Simulation summary

We ran PET-OMat-S (machine-learned potential) on MnLi2SiTe4 (I-42m) and found that its polycrystalline shear modulus in the Voigt-Reuss-Hill approximation is 12.36 GPa, its VRH Young's modulus is 32.36 GPa, its second-order elastic constant C11 is 42.45 GPa, its second-order elastic constant C12 is 26.62 GPa, its second-order elastic constant C13 is 20.70 GPa and its second-order elastic constant C33 is 35.62 GPa.

When Ti₃MoIr₂ (No. 164) is calculated with MACE-MPA-0 (machine-learned potential), the polycrystalline shear modulus in the Voigt-Reuss-Hill approximation is 86.69 GPa, the VRH Young's modulus is 230.1 GPa, the second-order elastic constant C11 is 323.0 GPa, the second-order elastic constant C12 is 167.4 GPa, the second-order elastic constant C13 is 164.4 GPa and the second-order elastic constant C33 is 356.9 GPa.

We ran PET-OMAD-S (machine-learned potential) on Hf5C3P2 (R-3m) and found that its polycrystalline shear modulus in the Voigt-Reuss-Hill approximation is 135.8 GPa, its VRH Young's modulus is 330.1 GPa, its second-order elastic constant C11 is 330.3 GPa, its second-order elastic constant C12 is 105.1 GPa, its second-order elastic constant C13 is 120.2 GPa and its second-order elastic constant C33 is 395.9 GPa.

We ran MACE-MPA-0 (machine-learned potential) on MgAl2HfO6 (R3) and found that its polycrystalline shear modulus in the Voigt-Reuss-Hill approximation is 93.03 GPa, its VRH Young's modulus is 235.6 GPa, its second-order elastic constant C11 is 337.1 GPa, its second-order elastic constant C12 is 139.7 GPa, its second-order elastic constant C13 is 82.04 GPa and its second-order elastic constant C33 is 259.0 GPa.

We ran CHGNet 0.3.0 (machine-learned potential) on CuMn₂IO₆ (No. 146) and found that its polycrystalline shear modulus in the Voigt-Reuss-Hill approximation is 16.89 GPa, its VRH Young's modulus is 46.56 GPa, its second-order elastic constant C11 is 128.4 GPa, its second-order elastic constant C12 is 87.62 GPa, its second-order elastic constant C13 is 33.45 GPa and its second-order elastic constant C33 is 68.37 GPa.

When ordered Hg₀.₈Zn₀.₂Se₀.₂Te₀.₈ (No. 8) is calculated with PET-MAD-S 1.6 (machine-learned potential), the polycrystalline shear modulus in the Voigt-Reuss-Hill approximation is 13.85 GPa, the VRH Young's modulus is 37.41 GPa, the Poisson's ratio (Hill) is 0.350, the speed of sound (longitudinal, polycrystalline) is 2.851 km/s, the speed of sound (shear waves, polycrystal) is 1.369 km/s and the Debye characteristic temperature from elastic data is 143.2 K.

We ran MACE-MPA-0 (machine-learned potential) on TaW2Ti4V2 (C2/m) and found that its polycrystalline shear modulus in the Voigt-Reuss-Hill approximation is 43.03 GPa, its VRH Young's modulus is 117.0 GPa, its Poisson's ratio (Hill) is 0.360, its speed of sound (longitudinal, polycrystalline) is 4.508 km/s, its speed of sound (shear waves, polycrystal) is 2.110 km/s and its Debye characteristic temperature from elastic data is 280.2 K.

When Na2AgF3 (P-3m1) is calculated with WC, the polycrystalline shear modulus in the Voigt-Reuss-Hill approximation is 10.08 GPa, the VRH Young's modulus is 28.45 GPa, the second-order elastic constant C11 is 72.24 GPa, the second-order elastic constant C12 is 34.99 GPa and the second-order elastic constant C13 is 45.12 GPa.

We ran PBEsol on Fe₃ZnCd₂ (No. 123) and found that its polycrystalline shear modulus in the Voigt-Reuss-Hill approximation is 57.84 GPa, its VRH Young's modulus is 151.6 GPa, its second-order elastic constant C11 is 256.2 GPa, its second-order elastic constant C12 is 55.78 GPa, its second-order elastic constant C13 is 104.9 GPa and its second-order elastic constant C33 is 162.9 GPa.

When Ta5BSn3 (P63/mcm) is calculated with SevenNet-0 (machine-learned potential), the polycrystalline shear modulus in the Voigt-Reuss-Hill approximation is 16.53 GPa, the VRH Young's modulus is 47.51 GPa, the second-order elastic constant C11 is 143.7 GPa, the second-order elastic constant C12 is 128.2 GPa, the second-order elastic constant C13 is 104.9 GPa and the second-order elastic constant C33 is 174.4 GPa.

We ran LDA on K₂Mg₂SbBi (No. 99) and found that its polycrystalline shear modulus in the Voigt-Reuss-Hill approximation is 15.87 GPa, its VRH Young's modulus is 39.79 GPa, its second-order elastic constant C11 is 60.35 GPa, its second-order elastic constant C12 is 9.47 GPa and its second-order elastic constant C13 is 15.62 GPa.

We ran PET-OMat-S (machine-learned potential) on LaNiRuSn₂ (No. 129) and found that its polycrystalline shear modulus in the Voigt-Reuss-Hill approximation is 31.48 GPa, its VRH Young's modulus is 85.30 GPa, its second-order elastic constant C11 is 148.3 GPa, its second-order elastic constant C12 is 70.82 GPa, its second-order elastic constant C13 is 77.45 GPa and its second-order elastic constant C33 is 132.3 GPa.

We ran MACE-MPA-0 (machine-learned potential) on CaSc₂Zn₆ (No. 191) and found that its polycrystalline shear modulus in the Voigt-Reuss-Hill approximation is 36.56 GPa, its VRH Young's modulus is 90.77 GPa, its second-order elastic constant C11 is 126.0 GPa, its second-order elastic constant C12 is 37.78 GPa, its second-order elastic constant C13 is 33.60 GPa and its second-order elastic constant C33 is 78.56 GPa.

We ran MACE-MPA-0+D3(BJ) (machine-learned potential) on ScCr₂AlO₆ (No. 146) and found that its polycrystalline shear modulus in the Voigt-Reuss-Hill approximation is 95.97 GPa, its VRH Young's modulus is 250.6 GPa, its second-order elastic constant C11 is 347.6 GPa, its second-order elastic constant C12 is 173.4 GPa, its second-order elastic constant C13 is 143.6 GPa and its second-order elastic constant C33 is 322.0 GPa.

When Sc₆IrCo₅ (No. 65) is calculated with SevenNet-0 (machine-learned potential), the polycrystalline shear modulus in the Voigt-Reuss-Hill approximation is 39.30 GPa, the VRH Young's modulus is 108.4 GPa, the Poisson's ratio (Hill) is 0.379, the speed of sound (longitudinal, polycrystalline) is 5.469 km/s, the speed of sound (shear waves, polycrystal) is 2.418 km/s and the Debye characteristic temperature from elastic data is 325.4 K.

When KScC2O6 (R-3) is calculated with MACE-MPA-0+D3(BJ) (machine-learned potential), the polycrystalline shear modulus in the Voigt-Reuss-Hill approximation is 23.10 GPa, the VRH Young's modulus is 59.91 GPa, the second-order elastic constant C11 is 131.3 GPa, the second-order elastic constant C12 is 33.46 GPa, the second-order elastic constant C13 is 36.71 GPa and the second-order elastic constant C33 is 41.26 GPa.

When ZrTaBSn (P3m1) is calculated with PET-MAD-S 1.6 (machine-learned potential), the polycrystalline shear modulus in the Voigt-Reuss-Hill approximation is 81.08 GPa, the VRH Young's modulus is 198.7 GPa, the second-order elastic constant C11 is 213.6 GPa, the second-order elastic constant C12 is 46.72 GPa, the second-order elastic constant C13 is 93.10 GPa and the second-order elastic constant C33 is 195.3 GPa.

We ran r2SCAN on Ga3BAs4 (Cm) and found that its polycrystalline shear modulus in the Voigt-Reuss-Hill approximation is 57.11 GPa, its VRH Young's modulus is 139.3 GPa, its Poisson's ratio (Hill) is 0.220, its empirical-model Hv is 8.624 GPa and its speed of sound (longitudinal, polycrystalline) is 5.471 km/s.

We ran PET-OMat-S (machine-learned potential) on LiLuS2 (R-3m) and found that its polycrystalline shear modulus in the Voigt-Reuss-Hill approximation is 31.34 GPa, its VRH Young's modulus is 78.13 GPa, its second-order elastic constant C11 is 121.9 GPa, its second-order elastic constant C12 is 32.00 GPa, its second-order elastic constant C13 is 21.59 GPa and its second-order elastic constant C33 is 80.15 GPa.

We ran PBEsol on LiGaCl₃Br (No. 1) and found that its polycrystalline shear modulus in the Voigt-Reuss-Hill approximation is 2.79 GPa, its VRH Young's modulus is 7.07 GPa, its Poisson's ratio (Hill) is 0.266, its speed of sound (longitudinal, polycrystalline) is 1.848 km/s and its speed of sound (shear waves, polycrystal) is 1.044 km/s.

We ran PET-OMat-S (machine-learned potential) on ordered SnS₀.₄Se₀.₂Te₀.₄ (No. 12) and found that its polycrystalline shear modulus in the Voigt-Reuss-Hill approximation is 20.50 GPa, its VRH Young's modulus is 53.43 GPa, its Poisson's ratio (Hill) is 0.303, its speed of sound (longitudinal, polycrystalline) is 3.544 km/s, its speed of sound (shear waves, polycrystal) is 1.883 km/s and its Debye characteristic temperature from elastic data is 205.1 K.

When YCu₄Al₂ (No. 139) is calculated with PET-MAD-S 1.6 (machine-learned potential), the polycrystalline shear modulus in the Voigt-Reuss-Hill approximation is 60.24 GPa, the VRH Young's modulus is 152.6 GPa, the second-order elastic constant C11 is 208.6 GPa, the second-order elastic constant C12 is 82.63 GPa, the second-order elastic constant C13 is 39.23 GPa and the second-order elastic constant C33 is 240.0 GPa.

We ran SevenNet-l3i5 (machine-learned potential) on BiInF6 (P3) (remark: doubtful: it relaxed to a cell whose proportions differ from the given one's by over 8%) and found that its polycrystalline shear modulus in the Voigt-Reuss-Hill approximation is 14.85 GPa, its VRH Young's modulus is 31.74 GPa, its highest zone-center phonon frequency of the computed cell is 543.8 cm⁻¹, its E − E(R3̄ ordering) is 2.153 meV atom⁻¹, its Poisson's ratio (Hill) is 0.068 and its speed of sound (longitudinal, polycrystalline) is 2.584 km/s.

When ordered In₁.₅Ga₂.₅C₃ (No. 6) is calculated with PET-MAD-S 1.6 (machine-learned potential), the polycrystalline shear modulus in the Voigt-Reuss-Hill approximation is 55.48 GPa, the VRH Young's modulus is 142.3 GPa, the Poisson's ratio (Hill) is 0.283, the speed of sound (longitudinal, polycrystalline) is 5.412 km/s, the speed of sound (shear waves, polycrystal) is 2.978 km/s and the Debye characteristic temperature from elastic data is 405.2 K.

We ran CHGNet 0.3.0 (machine-learned potential) on AgZnNbO₄ (No. 82) and found that its polycrystalline shear modulus in the Voigt-Reuss-Hill approximation is 4.13 GPa, its VRH Young's modulus is 11.97 GPa, its second-order elastic constant C11 is 43.45 GPa, its second-order elastic constant C12 is 34.41 GPa, its second-order elastic constant C13 is 43.86 GPa and its second-order elastic constant C33 is 59.30 GPa.

When CsMg₂Cd₂As₃ (No. 47) is calculated with SevenNet-l3i5 (machine-learned potential), the polycrystalline shear modulus in the Voigt-Reuss-Hill approximation is 11.20 GPa, the VRH Young's modulus is 28.53 GPa, the Poisson's ratio (Hill) is 0.274, the speed of sound (longitudinal, polycrystalline) is 2.792 km/s, the speed of sound (shear waves, polycrystal) is 1.557 km/s and the Debye characteristic temperature from elastic data is 169.2 K.

We ran PET-MAD-S 1.6 (machine-learned potential) on ordered CdS₀.₂₅Se₀.₂₅Te₀.₅ (No. 121) and found that its polycrystalline shear modulus in the Voigt-Reuss-Hill approximation is 13.45 GPa, its VRH Young's modulus is 36.62 GPa, its second-order elastic constant C11 is 54.15 GPa, its second-order elastic constant C12 is 38.80 GPa, its second-order elastic constant C13 is 38.83 GPa and its second-order elastic constant C33 is 55.54 GPa.

We ran MACE-MPA-0 (machine-learned potential) on CsNa₂Bi (No. 225) and found that its polycrystalline shear modulus in the Voigt-Reuss-Hill approximation is 10.14 GPa, its VRH Young's modulus is 26.14 GPa, its second-order elastic constant C11 is 36.05 GPa, its second-order elastic constant C12 is 12.88 GPa, its second-order elastic constant C44 is 9.28 GPa and its Poisson's ratio (Hill) is 0.288.

We ran MACE-MPA-0 (machine-learned potential) on LaNiO2 (R-3m) and found that its polycrystalline shear modulus in the Voigt-Reuss-Hill approximation is 40.84 GPa, its VRH Young's modulus is 109.4 GPa, its second-order elastic constant C11 is 159.7 GPa, its second-order elastic constant C12 is 74.78 GPa, its second-order elastic constant C13 is 88.06 GPa and its second-order elastic constant C33 is 210.6 GPa.

When Ag₅Cu₃ (No. 107) is calculated with PET-MAD-S 1.6 (machine-learned potential), the polycrystalline shear modulus in the Voigt-Reuss-Hill approximation is 38.18 GPa, the VRH Young's modulus is 101.8 GPa, the second-order elastic constant C11 is 141.0 GPa, the second-order elastic constant C12 is 82.27 GPa, the second-order elastic constant C13 is 86.79 GPa and the second-order elastic constant C33 is 119.4 GPa.

We ran PET-MAD-S 1.6 (machine-learned potential) on Hf₂MoC₂N (No. 44) and found that its polycrystalline shear modulus in the Voigt-Reuss-Hill approximation is 136.5 GPa, its VRH Young's modulus is 347.3 GPa, its Poisson's ratio (Hill) is 0.272, its speed of sound (longitudinal, polycrystalline) is 6.077 km/s, its speed of sound (shear waves, polycrystal) is 3.399 km/s and its Debye characteristic temperature from elastic data is 499.0 K.

We ran MACE-MPA-0 (machine-learned potential) on V₆PdPt (No. 200) and found that its polycrystalline shear modulus in the Voigt-Reuss-Hill approximation is 74.65 GPa, its VRH Young's modulus is 196.5 GPa, its second-order elastic constant C11 is 289.9 GPa, its second-order elastic constant C12 is 122.3 GPa, its second-order elastic constant C44 is 69.09 GPa and its Poisson's ratio (Hill) is 0.316.